Na2In3Br4Cl in C2/m | HSE06 hybrid DFT (remark: doubtful: it includes the strain energy of another functional's geometry) | alloy formation enthalpy from the C2/m parent compounds Na2In3Br5 and Na2In3Cl5: 5.593 meV/atom